First-principles data

ScInS3 [R3c] | r2SCAN+rVV10 | density: 3.94 g/cm³ | energy above competing phases: 39 meV/atom | cohesive energy: 4.67 eV/atom
Cd4ZnS5 [Cmc21] | r2SCAN | density: 4.66 g/cm³ | energy above competing phases: 5 meV/atom | cohesive energy: 2.89 eV/atom
tetradymite-type Sb2Te2Se | r2SCAN+rVV10 | density: 6.15 g/cm³ | energy above competing phases: -11 meV/atom | cohesive energy: 2.84 eV/atom
MAX-phase Hf2SnN | r2SCAN | density: 12.26 g/cm³ | energy above competing phases: 63 meV/atom | cohesive energy: 6.33 eV/atom | states at Fermi level: 0.38 per eV per atom
B19 AuCd | r2SCAN | density: 13.65 g/cm³ | energy above competing phases: -2 meV/atom | cohesive energy: 2.46 eV/atom | states at Fermi level: 0.25 per eV per atom; vs measured: AuCd (trigonal, P31m): density = 14.02 g/cm³ (298 K, X-ray density, X-ray diffraction)
Sc3Ir2Cu [Cmmm] | r2SCAN | density: 9.66 g/cm³ | energy above competing phases: 14 meV/atom | cohesive energy: 5.89 eV/atom | states at Fermi level: 0.51 per eV per atom
Ni2GaAl2 [P-3m1] | r2SCAN | density: 5.91 g/cm³ | energy above competing phases: 10 meV/atom | cohesive energy: 4.43 eV/atom | states at Fermi level: 0.25 per eV per atom
scheelite-type NaTcO4 | r2SCAN | density: 3.74 g/cm³ | energy above competing phases: -143 meV/atom | cohesive energy: 4.89 eV/atom
CaPdZn [Pnma] | r2SCAN | density: 5.89 g/cm³ | energy above competing phases: -17 meV/atom | cohesive energy: 3.20 eV/atom | states at Fermi level: 0.35 per eV per atom
CoGa4Al [I4/mcm] | r2SCAN | density: 6.59 g/cm³ | energy above competing phases: 39 meV/atom | cohesive energy: 3.42 eV/atom | states at Fermi level: 0.39 per eV per atom
Ho3Cu4Sn4 [C2/m] | r2SCAN | density: 9.12 g/cm³ | energy above competing phases: 8 meV/atom | states at Fermi level: 0.20 per eV per atom
Mg3ScO4 [Cmmm] | r2SCAN | density: 3.81 g/cm³ | energy above competing phases: 190 meV/atom | cohesive energy: 5.44 eV/atom | states at Fermi level: 0.16 per eV per atom
La3SnN [Pm-3m] | r2SCAN | density: 6.83 g/cm³ | energy above competing phases: -39 meV/atom | cohesive energy: 5.11 eV/atom | states at Fermi level: 0.63 per eV per atom
SrY2O2 [I4/mmm] | PBEsol | density: 3.66 g/cm³ | energy above competing phases: 81 meV/atom | states at Fermi level: 0.65 per eV per atom
MnIrO4 [Cmmm] | r2SCAN | density: 8.57 g/cm³ | energy above competing phases: 35 meV/atom | cohesive energy: 5.06 eV/atom | states at Fermi level: 0.26 per eV per atom
FePd7 [I4/mmm] | r2SCAN+rVV10 | density: 11.48 g/cm³ | energy above competing phases: 5 meV/atom | cohesive energy: 4.60 eV/atom | states at Fermi level: 0.72 per eV per atom